## Bi$_4$Ta$_2$O$_{11}$ (P$\bar{1}$)
HSE results
formation energy per atom: -1.93 eV/atom

## Tb2MgGe2 (P4/mbm)
r²SCAN results
Drude plasma frequency calculated with r2SCAN: 2.68 eV
300 K resistivity of 8-nm-wide square nanowires calculated with the r²SCAN functional: 44.5 micro-ohm cm
electrical resistivity due to phonon scattering at 77 K, calculated with Ziman's formula and the r2SCAN functional: 6.26 micro-ohm cm
Drude momentum relaxation time at T = 300 K calculated with r²SCAN: 17.6 fs
phonon-limited TCR at 300 K: 0.359 % per K
ratio of the largest to the smallest principal resistivity calculated with r2SCAN: 1.70

## ordered GaSe$_{0.5}$S$_{0.5}$ (P2/m)
r²SCAN+rVV10 results
bulk modulus B: 31 GPa

## (11$\bar{2}$2)-oriented CaSiTeO$_6$ surface (P312)
r²SCAN results
γ$_{surf}$: 1.19 J m-2